Calculated properties

Crystal; Case; Method; Principal component of A(¹⁴N) with the smallest absolute value [MHz]; Intermediate-magnitude principal value of the ¹⁴N hyperfine tensor [MHz]; Largest-magnitude principal value of the ¹⁴N hyperfine tensor [MHz]; Core-polarization contribution to the ¹⁴N isotropic hyperfine coupling constant [MHz]
c-BN; Cu dopant on a B site, charge +1, spin 3/2, about Td symmetry, nucleus: N with 3 B at 1.54 Å and 1 Cu at 1.80 Å, 1.8 Å from the atom with the most spin, mean of 4 alike; HSE; -0.45; -0.45; 19.8; -7.49